DFT results

When the recoil ejection of SiH3 from the surface of Si(111), with one H on each top Si atom, then modified (added H: 6.9 per nm²) (kick along the outward normal to the group SiH3 as a whole, which has 1 Si-Si bond to the surface and whose Si lies 0.68 Å below the highest atom, 1.15 nm² cell at 0 K) is calculated with PBEsol on r²SCAN geometries (remark: the same calculation in r2SCAN missed its lab check on differences between elements' cohesive energies), the unrelaxed removal energy of neutral SiH3 (all atoms fixed) is 3.05 eV.